formula	system	method	ionization energy [eV]
cubic Rb₃Bi	(110) face, 12.6 Å thin film	HISS+SOC	2.35